According to HSE06, Na<sub>3</sub>Ba<sub>2</sub>CaP<sub>2</sub>Sb (space group Amm2, No. 38) (remark: doubtful: it includes the strain energy of another functional's geometry) has an excess enthalpy over a mechanical mixture of P-62m Na<sub>3</sub>Ba<sub>3</sub>P<sub>2</sub>Sb and P-62m Na<sub>3</sub>Ca<sub>3</sub>P<sub>2</sub>Sb of 7.366 meV atom⁻¹.